Q: What does HSE06+SOC give for Cs2PtI6 (cesium platinum iodide) (No. 225)?
A: The undoped Seebeck coefficient at 600 K in the density-of-states scattering model is -868 uV/K and the undoped Seebeck coefficient at 900 K in the density-of-states scattering model is -593 uV/K.